Crystal; Symmetry; Case; Functional; Calculated band-gap energy [eV]; lab value
WSe3 (tungsten triselenide); Pm-3m; -; LDA; 0.00; -
SrPbTi2O6; I4mm; -2.25% [001] uniaxial strain, lateral dimensions fixed; HSE03; 2.94; Pb0.5Sr0.5TiO3 (alloy): optical gap 3.55 eV (film)
InAu2Sn; F-43m; at the lattice parameters of AgAu2Sn; r²SCAN; 0.00; -
VMoS2Te2; P-6m2; -; PBE+D3(BJ); 0.00; -
TiSi4C5; I-4m2; -; PBEsol; 0.90; -
Co2Ni2SnSi7; Fmm2; at the lattice parameters of Co2Ni2Si7Ge; PBEsol; 0.00; -
Pb2SiC; Pmm2; -; optB88-vdW; 0.00; -
Sn2Zn2S3Se; P3m1; -; PBE; 0.63; -